Simulation summary

Within r2SCAN, AlAsGa3N3 (P3m1) is found to have a calculated band gap of 0.00 eV.
HgPbSTe (P3m1) was studied in PET-OMat-S (machine-learned potential) (remark: without LO-TO splitting), where its top optical phonon equals 166 cm⁻¹.
the barium lead titanium oxide BaPbTi2O6 (Pmm2) was studied in SCAN, where its calculated band gap equals 2.46 eV.
the hafnium zirconium titanium nitride HfZr3Ti2N6 (Cm) (-1% (001) biaxial strain) was studied in PBEsol, where its longest distance from Ti to its first shell of neighbours equals 2.246 Å and its strain normal to the (001) plane equals 0.668 %.
Within LDA, the chromium manganese arsenide CrMnAs2 (Pnnm) (remark: doubtful: it includes the strain energy of another functional's geometry) is found to have an energy of formation of -0.11 eV per atom.
BRu6Si2 (P-62m) was studied in SevenNet-0 (machine-learned potential), where its volume equals 12.5 Å³ per atom.
Within LDA, a nanosheet of BrNZn2 is found to have an electron affinity of 3.14 eV.
Within PBE+U, the magnesium cobalt titanium oxide MgCo3Ti4O12 (Im-3) is found to have an energy of formation of -2.70 eV per atom.